DFT results

* Nb22Se5S6 (C2/m): r2SCAN+rVV10 modulus of elasticity in shear 62 GPa, E-modulus 156 GPa
* V2Si4O13 (C2, no. 5), element: O: r2SCAN+U surface oxygen vacancy formation energy 6.00 eV
* K(HNO3)2(NO3) (P1, no. 1): r2SCAN+D3 bulk modulus 16 GPa
* La2Zn3Cl12 (C2/c, no. 15): r2SCAN+rVV10 total magnetic moment per atom 0.00 μB per atom
* ordered Sr0.5Ca1.5PI (R-3m, no. 166), rubidium on the strontium site: the study of a defect (r2SCAN, against HSE06's band edges, with one trapped carrier's self-interaction removed) defect formation energy E_f (EF at midgap, most favorable chemical potentials) 1.94 eV
* GdYBi22As8Te24 (P1, no. 1): r2SCAN+rVV10 (remark: the magnetic order is undecided) total magnetic moment per atom 0.12 μB per atom
* Fe7Co12Si5 (C2/m, no. 12): r²SCAN ρ 7.74 g/cm^3, signed distance to the hull of all other phases (positive above) 7 meV/atom, cohesive energy 5.07 eV per atom, electronic density of states at the Fermi level N(EF) 0.21 per eV per atom
* Cu5O4(O2) (P-1): r2SCAN+U+rVV10 total magnetic moment per atom 0.00 μB per atom